| Crystal | Case | Functional | Remark | Result |
|---|---|---|---|---|
| transition state for diffusion of C into the Al-terminated γ-TiAl(110) surface | indices of the four-atom cell, 1.5 C atoms/nm², between its most stable site on the surface and that up to 2.15 Å deep | rev-vdW-DF2 | - | vertical offset of C above the highest atoms of the clean substrate -1.75 angstrom; distance between C and the closest Al atom 1.94 angstrom; distance between C and the closest Ti atom 1.99 angstrom; Bader effective charge of C -2.54 e |
| the transition state for diffusion of C into the Sc-terminated ScSi(010) surface | axes c < a < b, 1.7 C atoms/nm², between its most stable site on the surface and that up to 2.15 Å deep | rev-vdW-DF2 | run without spin, though it may be magnetic | vertical offset of C above the highest atoms of the clean substrate -0.68 angstrom; distance between C and the closest Si atom 1.85 angstrom; distance between C and the closest Sc atom 2.15 angstrom; Bader effective charge of C -2.29 e |